Q: What does DFT (r2SCAN) give for Ag4HgSi2S7 (space group Cc, No. 9)?
A: The average volume per atom is 22 Å³/atom.